With DFT (r2SCAN), we obtain for a (10-10)-oriented surface of UCoSn in P-62m (12.0-Å-thick slab) (remark: doubtful) a magnetization M of 0.73 μ_B/atom. Calculations on Ta6CrGa in Pm-3 with AM05 yield a magnetization M of 0.10 μ_B/atom. With DFT (PBEsol), we obtain for a (010)-oriented surface of KSr2RuO5 in Immm (9.1-Å-thick slab) (remark: not the ground state) a magnetization M of 0.16 μ_B/atom. With r2SCAN+rVV10, we obtain for the (001) surface of NiTi2O5 in Cmcm (14.8 Å film) a magnetization M of 0.25 μ_B/atom.